Computed values

According to DFT-PBEsol, Pt2Ni3 (110) (space group #139) (3.8 Å thick film) has an electronic density of states near the Fermi level (within about 0.2 eV) of 1.760 states/eV per atom, a spin polarization near the Fermi level of -50.27 % and a maximum local spin moment of 0.772 Bohr magnetons. At the r2SCAN+rVV10 level, YNi3Cu9 (space group #2) shows an electronic density of states near the Fermi level (within about 0.4 eV) of 0.497 states/eV per atom. According to MS-B86bl, a neutral Sn monovacancy (VSn) in Pt6PdSn (space group #123) (32-atom simulation cell) has an electronic density of states near the Fermi level (within about 0.4 eV) of 1.075 states/eV per atom. According to PET-OMat-S (machine-learned potential), Y2IrSi (space group #38) has an E_form of -0.88 eV per atom. According to r2SCAN+D3(BJ), H2V2O5 (space group #12) has an atomic volume of 9.1 Å³ per atom. According to mBEEF, tetragonal zircon BiVO4 has a theoretical largest Eg near the Fermi energy of 2.761 eV and a theoretical electronic gap between occupied and empty levels of 2.761 eV. According to r2SCAN+D3(BJ)-ATM, WRu2Zn (110) (space group #123) (8.6 Å thick film) has a WF of 4.95 eV. According to DFT (r2SCAN), Cu substituting for Zn in MgZnO2 (space group P4/nmm) (1 in 8) has a net spin magnetization integrated over the cell of 1 Bohr magnetons and a maximum local spin moment of 0.668 Bohr magnetons. At the r2SCAN-L level, hexagonal WC (space group #187) shows a theoretical bandgap of 0.00 eV. Experimentally, WC (P-6m2) has a band gap of 0 eV (a metal, no gap). At the DFT (r2SCAN) level, a slab cut parallel to the (110) plane of GdCu (approx. thickness 12 Å, Mg instead of the outermost Cu) shows an electronic density of states near the Fermi level (within about 0.2 eV) of 0.995 states/eV per atom, a spin polarization near the Fermi level of 23.93 % and a maximum local spin moment of 7.475 Bohr magnetons. At the rev-vdW-DF2 level, Zn2Sn2P2BiSb (space group #1) (remark: doubtful: it includes the strain energy of another functional's geometry) shows an E_form of -0.06 eV per atom. At the PET-OMat-S (machine-learned potential) level, neutral interstitial C (C_{i}) in Y6CSe5 (space group #12) (vs. pure elements, 36 atoms/cell) shows a formation energy E_f of -0.40 eV.